Formula	Symmetry	Case	Method	Remark	Result
TeSe2	#164	spin-paired calculation	r2SCAN+D4	-	ρ 5.71 g/cm^3
(101)-oriented Pb5Ir3La2 surface	#72	-	DFT-r2SCAN	on (101), O next to La, H to Ir	E_ads(dissociated H2O, adjacent fragments, r2SCAN) -1.33 eV
YSGG (YSGG)	-	-	DFT-HSE06	-	theoretical energy gap 5.52 eV
CdAlSbS	R3m	(11-20) surface	DFT-r2SCAN	-	γ_surf 0.47 J/m²
(010)-oriented GaMgAgTe3 surface	#8	-	r2SCAN+rVV10	-	electron affinity (semilocal DFT) 4.41 eV; depth of the valence band maximum below the vacuum level in semilocal DFT 5.00 eV
PtNi7Si8	#2	-	revTPSS	-	theoretical energy gap 0.00 eV
zinc-blende copper(I) bromide	-	-	an optimally tuned hybrid (PBE-based, with a spin-orbit correction)	-	offset of the lowest direct gap above the band gap, calculated with the optimally tuned hybrid 0.00 eV
ErKTe2	#166	-	G0W0 with the Bethe-Salpeter equation (from r2SCAN)	estimated for the indirect exciton, with the direct one at 3.44 eV; 4f levels left out	theoretical optical bandgap at the G0W0/BSE level 2.37 eV
β-barium orthotitanate	-	-	DFT-HSE06	-	theoretical smallest direct gap 5.92 eV
(210)-oriented ordered Mg0.25Hg0.75S surface	#215	-	r2SCAN+rVV10	-	γ_surf 0.45 J/m²
Y2Ni2Ga	Immm	(112) surface, no spin	DFT-r2SCAN	-	work function 3.50 eV
RuSi15N32	#148	-	DFT-r2SCAN	-	magnetization M 0.00 μ_B/atom
AgYBaSe3	#63	-	r2SCAN+rVV10	-	elongation ratio of the Wulff shape 1; Wulff shape flatness 1.122; percentage of total facet area from the dominant form in the equilibrium morphology 46 %; weighted surface energy of the Wulff shape 0.62 J/m²; ΔEf (5 nm particle) -1.679 eV per atom; sphericity of the Wulff shape 0.90
Cu2Ba2O3	#12	-	DFT-r2SCAN	-	G-modulus 18 GPa; Young's modulus E 48 GPa
moncheite (platinum ditelluride)	-	(0001) face, slab: large	RPBE	-	O adsorption energy (RPBE) 2.29 eV; RPBE-calculated adsorption energy E_ads for CO -0.01 eV; E_ads(O) − E_ads(CO) (RPBE) 2.30 eV
ferberite (FeWO4)	P2/c	neutral W vacancy, W-rich	DFT-r2SCAN	-	formation energy 4.86 eV